According to PET-OMat-S (machine-learned potential), the Ni-Pt-Al compound Ni3Pt3Al2 (Fmmm, No. 69) has a shear modulus (Hill average) of 83.96 GPa, a Young's modulus (Hill average) of 220.6 GPa, a Poisson's ratio (Hill average) of 0.314, a longitudinal speed of sound in a polycrystal of 4.921 km/s, a transverse speed of sound in a polycrystal of 2.565 km/s and an elastic Debye temperature of 361.0 K.